Simulation summary

Compound	Functional	Remark	log10(k<sub>des</sub>/s⁻¹) at 200 °C	log10(k<sub>des</sub>/s⁻¹) at 300 °C	log10(k<sub>des</sub>/s⁻¹) at 400 °C
HBr(ads) on Mo(110)	detailed balance with unit sticking on rev-vdW-DF2	this method missed its lab check on binding energies	9.6	10.5	11.1